DFT results

the gas-phase reaction Ni(dmap)2 + H2O → Ni(OH)(dmap) + Hdmap, dmap: 1-dimethylamino-2-propoxo | ωB97M(2)//PBE0-D3(BJ) (remark: not checked against measurements; far from the other functionals; a ground state's spin is unsure) | reaction enthalpy at 298 K: 144.3 kJ/mol
amorphous SiO2 surface with OH at an areal density of 4.1 nm⁻², O atom (in C5H13O2Si; bonded to C and Si; accepting an H bond from O; one of 2 alike) of the adsorbed product of the step O-H* + Si(nPr)(OMe)3 → O-Si(nPr)(OMe)2* + MeOH, adsorbed at a surface density of 0.69 × 10¹⁴ per cm² | PBEsol ΔSCF on r2SCAN+rVV10 geometries (remark: not checked against measurements; one small patch, and a learned potential made the glass; the surface is metastable, as it has a lower form; the product may have lower forms) | core-level O 1s binding-energy shift (relative to O bonded to C and Si in gaseous Si(nPr)(OMe)3): 0.70 eV